Simulation summary

| Crystal | Case | Functional | Remark | Result |
|---|---|---|---|---|
| amorphous SiO₂ with an areal OH density of 4.1 groups/nm² | reaction O-H* + O-AlEt2* → (O)2AlEt* + C2H6 (later ligand exchange; following O-H* + AlEt3 → O-AlEt2* + C2H6; the grafted Al is bonded to one O and one OH of the surface), 1.45 nm² cell | ωB97M-V//r2SCAN+rVV10 | r2SCAN+rVV10 missed its lab check on barriers; a higher saddle may lie on the way; one patch of a glass that a learned potential made | E_act 0.60 eV; energy barrier of the reverse surface reaction, from adsorbed products 1.78 eV |
| clean Si(111)-2×2 with adatoms | reaction BH3(g) → BH2* + H* (dissociative adsorption; BH2 goes to the Si rest atom and H to the Si adatom) at an adatom and the nearest rest atom (bare Si and bare Si), 1.54 nm² cell | RPBE//r2SCAN+rVV10 | r2SCAN+rVV10 missed its lab check on barriers | activation energy from the adsorbed state 0.71 eV; ETS − E(separated reactants) -0.50 eV; reverse barrier height Eb,rev 0.72 eV |
| dimerized Si₀.₅Ge₀.₅(100)-(2×1) with all dimer atoms singly capped by hydrogen | etch step (*Si)Si(OH)3 + H2O(g) + H2O(g) → *SiH + H2O(g) + Si(OH)4(g) (H2O breaking the last Si-Si back bond, with a second H2O as the proton's relay; once the site has reacted with 2 H2O), at the Si that starts bonded to O at 1.63, O at 1.64, O at 1.65 and Si at 2.36 Å, whose 2.36 Å bond breaks, 1.22 nm² cell | HSE06-D3(BJ)//r2SCAN+rVV10 with a CCSD(T) cluster correction | r2SCAN+rVV10 missed its lab check on barriers; one random arrangement of the alloy | activation energy from the adsorbed state 1.15 eV; energy of the transition state with respect to the infinitely separated reactants 0.28 eV |
| β-Si3N4(0001) with 6.0 NH2 and 6.0 NH per nm² | etch step (*N)SnF3 + HF(g) + H2O(g) → *NH + H2O(g) + SnF4(g) (HF breaking the last Sn-N back bond, with H2O as the proton's relay; once the site has reacted with 2 HF; Sn in place of the reacting Si atom; the site also has a dative bond to *NH; the site also has a dative bond to *NH2), 1.50 nm² cell | HSE06-D3(BJ)//r2SCAN+rVV10 | r2SCAN+rVV10 missed its lab check on barriers; a higher saddle may lie on the way; the saddle covers only part of the step | activation energy from the adsorbed state 1.45 eV; energy of the transition state with respect to the infinitely separated reactants 0.23 eV; backward activation energy Ea,b (adsorbed products as reference) 1.75 eV; maximum energy increase from any state to any later state along the reaction path, counting desorption 2.99 eV |